| formula | symmetry | system | theory | remark | substitutional energy [eV] |
|---|---|---|---|---|---|
| orthorhombic Zr3HfO8 | Pmm2 | Nb atom occupying a Zr lattice site (site 2 of 2), sublattice concentration 1/6 | PBE | doubtful: it includes the strain energy of another functional's geometry | 3.35 |
| triclinic Zr2HfSe6 | P-1 | Bi atom occupying a Hf lattice site, sublattice concentration 1/4 | PET-MAD-S 1.6+D3(BJ) (machine-learned potential) | - | 4.16 |
| trigonal TiSiC2 | P3m1 | In atom occupying a Ti lattice site (site 2 of 3), sublattice concentration 1/9 | SevenNet-l3i5 (machine-learned potential) | - | 2.26 |
| monoclinic PdPt3Ge2Si2 | Pm | Ga atom occupying a Si lattice site (8-fold site), sublattice concentration 1/8 | PBEsol | - | -0.18 |
| tetragonal Ru2NbTi | P4/mmm | Au atom occupying a Ru lattice site, sublattice concentration 1/16 | MACE-MPA-0 (machine-learned potential) | doubtful | 1.48 |
| Li2AuGa | F-43m | Al substituting for Ga, 1 in 8 | r2SCAN | - | -0.01 |
| tetragonal Ti2LiO4 | I41/amd | Fe atom occupying a Li lattice site, sublattice concentration 1/4 | LDA | doubtful: it includes the strain energy of another functional's geometry | 4.07 |
| tetragonal MoWSi4 | P4/mmm | Mn atom occupying a W lattice site, sublattice concentration 1/4 | MACE-MPA-0 (machine-learned potential) | - | 0.48 |
| monoclinic Ga3InPAs3 | Pm | S atom occupying an As lattice site (next to 2 Ga and 2 In), sublattice concentration 1/12 | PBE+D3 | doubtful: it includes the strain energy of another functional's geometry | -0.02 |
| hexagonal MoSeTe | P-6m2 | Bi atom occupying a Te lattice site, sublattice concentration 1/8 | r2SCAN+rVV10 | doubtful: it includes the strain energy of another functional's geometry | 1.39 |
| columbite-type SnO2 | - | Ga atom occupying a Sn lattice site, sublattice concentration 1/8 | PBE | - | 1.66 |
| monoclinic Al2LiNaO4 | Pc | Zn atom occupying a Li lattice site, sublattice concentration 1/4 | PET-MAD-S 1.6 (machine-learned potential) | - | 3.38 |
| trigonal Sn2S3Se | P3m1 | vanadium atom occupying a Sn lattice site (next to 3 S and 3 Se), sublattice concentration 1/8 | PBE+D3(BJ) | - | -0.48 |
| tetragonal WSi2 | I4/mmm | Ge atom occupying a Si lattice site, sublattice concentration 1/18 | MACE-MPA-0 (machine-learned potential) | - | 0.73 |
| tetragonal Zr2GeSiO8 | I-4 | Bi atom occupying a Zr lattice site (site 1 of 2), sublattice concentration 1/4 | r2SCAN | doubtful: it includes the strain energy of another functional's geometry | 8.89 |
| rhombohedral AlGaAsSb | R3m | Zn atom occupying an Al lattice site, sublattice concentration 1/7 | PBE | doubtful: it includes the strain energy of another functional's geometry | 0.50 |
| monoclinic ZnCdMgO3 | P21/m | Au atom occupying a Cd lattice site, sublattice concentration 1/4 | PBEsol+D3(BJ) | doubtful: it includes the strain energy of another functional's geometry | 3.29 |
| GaBNSb | R3m | Zn substituting for B, 1 in 7 | rev-vdW-DF2 | doubtful | 0.88 |
| B1 AgCl | - | Pb atom occupying an Ag lattice site, sublattice concentration 1/16 | MACE-MPA-0 (machine-learned potential) | - | -1.10 |
| rhombohedral ZrHfC2 | R-3m | Mo atom occupying a Hf lattice site, sublattice concentration 1/7 | SevenNet-l3i5 (machine-learned potential) | - | 2.03 |
| Pt2GeSi | P21/m | Bi substituting for Si, 1 in 8 | PBEsol | - | 2.20 |
| orthorhombic BiSn2Sr4SbP4 | Fmm2 | Ba atom occupying a Sr lattice site (next to 5 P and 1 Sn), sublattice concentration 1/8 | PET-OMat-S (machine-learned potential) | - | 0.06 |
| orthorhombic LiSi2N3 | Cmc21 | Sb atom occupying a Si lattice site, sublattice concentration 1/12 | PET-OMat-S (machine-learned potential) | - | 5.75 |
| trigonal Ni3TiAs4 | P-3m1 | Hf atom occupying a Ti lattice site, sublattice concentration 1/4 | PBEsol | - | -0.02 |
| CuIn2Al3O8 | P1 | Sn substituting for In (site 2 of 2), 1 in 4 | r2SCAN | doubtful: it includes the strain energy of another functional's geometry | 1.72 |
| trigonal AlInP2 | P3m1 | Pb atom occupying an Al lattice site, sublattice concentration 1/9 | PBE+D3 | doubtful: it includes the strain energy of another functional's geometry | 1.96 |
| monoclinic MoW3Se7Te | Cm | Sb atom occupying a W lattice site (site 1 of 3), sublattice concentration 1/6 | rev-vdW-DF2 | doubtful: it includes the strain energy of another functional's geometry | 3.81 |
| trigonal Cd2SSe | P3m1 | Bi atom occupying a Se lattice site, sublattice concentration 1/9 | PBEsol | - | 2.64 |
| 4H-SiC | P63mc | Ga atom occupying a Si lattice site (site 1 of 2), sublattice concentration 1/16 | PBE | - | 2.49 |
| B2 NiAl | Pm-3m | In substituting for Al, 1 in 16 | PBE | - | 1.60 |
| rutile HfO2 | - | N atom occupying an O lattice site, sublattice concentration 1/16 | PBEsol | - | 5.42 |
| hexagonal Ge3Si3N8 | P-6 | S atom occupying a N lattice site (next to 1 Ge and 2 Si), sublattice concentration 1/24 | WC | doubtful: it includes the strain energy of another functional's geometry | 3.91 |